First-principles data

r2SCAN run on popovite (Cu5O2(AsO4)2) finished: electron effective mass for density of states calculations = 3.0 m0, effective conduction band density of states (300 K) = 1.3e+20 cm⁻³, energy separation to the next conduction band of the same spin = 0.16 eV, effective mass of holes = 5.1 m0, hole DOS mass mdh = 5.8 m0, NV (300 K) = 3.5e+20 cm⁻³
r²SCAN+rVV10 run on Cs2YbMgBi2 in P-4m2 finished: electron effective mass for density of states calculations = 0.48 m0, effective conduction band density of states (300 K) = 8.4e+18 cm⁻³, energy offset of the second conduction band from the first = 0.30 eV, energy offset between the first and second valence bands = 0.00 eV
r2SCAN run on Ti2Ni2AlBi in I-42d finished: electron effective mass for density of states calculations = 1.1 m0, effective conduction band density of states (300 K) = 3.1e+19 cm⁻³, energy offset of the second conduction band from the first = 0.00 eV, effective mass of holes = 1.9 m0, hole DOS mass mdh = 6.3 m0, NV (300 K) = 4e+20 cm⁻³
r²SCAN+U run on Li2CoSnO4 in P2/m finished: electron effective mass for density of states calculations = 0.47 m0, effective conduction band density of states (300 K) = 8e+18 cm⁻³, energy separation to the next conduction band of the same spin = 0.76 eV, effective mass of holes = 2.3 m0, hole DOS mass mdh = 7.5 m0, NV (300 K) = 5.2e+20 cm⁻³
r2SCAN run on SrCaCuO3 in Imm2 finished: electron effective mass for density of states calculations = 4.9 m0, effective conduction band density of states (300 K) = 2.8e+20 cm⁻³, energy separation to the next conduction band of the same spin = 1.33 eV, effective mass of holes = 0.79 m0, hole DOS mass mdh = 3.2 m0, NV (300 K) = 1.4e+20 cm⁻³
r2SCAN run on CsTlZnF6 in Imma finished: electron effective mass for density of states calculations = 0.71 m0, effective conduction band density of states (300 K) = 1.5e+19 cm⁻³, energy offset of the second conduction band from the first = 1.79 eV, effective mass of holes = 1.6 m0, hole DOS mass mdh = 1.9 m0, NV (300 K) = 6.5e+19 cm⁻³
r²SCAN+U run on Sr2NiMoO6 in I4/m finished: electron effective mass for density of states calculations = 5.9 m0, effective conduction band density of states (300 K) = 3.6e+20 cm⁻³, energy separation to the next conduction band of the same spin = 0.04 eV, effective mass of holes = 2.8 m0, hole DOS mass mdh = 5.8 m0, NV (300 K) = 3.5e+20 cm⁻³
r2SCAN run on SrGaSiH in P3m1 finished: electron effective mass for density of states calculations = 0.99 m0, effective conduction band density of states (300 K) = 2.5e+19 cm⁻³, energy offset of the second conduction band from the first = 1.17 eV, effective mass of holes = 0.55 m0, hole DOS mass mdh = 0.74 m0, NV (300 K) = 1.6e+19 cm⁻³
r²SCAN+rVV10 run on CsCaNpCl6 in P-31c finished: electron effective mass for density of states calculations = 29 m0, effective conduction band density of states (300 K) = 3.9e+21 cm⁻³, energy separation to the next conduction band of the same spin = 0.00 eV, E_CBM(opposite spin) − E_CBM = 0.84 eV, hole DOS mass mdh = 23 m0, NV (300 K) = 2.8e+21 cm⁻³
r²SCAN+rVV10 run on Cs2UO2Cl4 in C2/m finished: electron effective mass for density of states calculations = 38 m0, effective conduction band density of states (300 K) = 5.9e+21 cm⁻³, energy offset of the second conduction band from the first = 0.13 eV, effective mass of holes = 7.6 m0, hole DOS mass mdh = 9.7 m0, NV (300 K) = 7.5e+20 cm⁻³
r2SCAN run on KTl(SeH)2 in I4/m finished: electron effective mass for density of states calculations = 0.27 m0, effective conduction band density of states (300 K) = 3.6e+18 cm⁻³, energy offset of the second conduction band from the first = 0.64 eV, effective mass of holes = 0.85 m0, hole DOS mass mdh = 0.87 m0, NV (300 K) = 2e+19 cm⁻³
r2SCAN run on CsAuC2 in P4/mmm finished: electron effective mass for density of states calculations = 0.85 m0, effective conduction band density of states (300 K) = 2e+19 cm⁻³, energy offset of the second conduction band from the first = 0.00 eV, effective mass of holes = 0.69 m0, hole DOS mass mdh = 4.9 m0, NV (300 K) = 2.7e+20 cm⁻³